## tetragonal In3GaTe4 in I-42m, (100) facet, 8.2 Å film
r2SCAN results
conduction band minimum below the vacuum level: 4.46 eV